Simulation summary

1. As5Au3In2 [R3m], on the lattice of In2Au3Sb5: HISS calculated band gap 0.0 eV
2. zinc-blende MgSe [F-43m], +0.8% biaxial strain in the (001) plane: vdW-DF-C09 atomic volume 27 Å³ per atom
3. MoO6TiV2 [R3], +2.4% biaxial strain in the (11-20) plane: r2SCAN (remark: doubtful: two programs disagree under PBEsol) strain-induced change in total energy 10.80 meV per atom
4. CdMgS4Zn2 [I-42m], -0.75% uniaxial strain along [110]: PBEsol atomic volume 21 Å³ per atom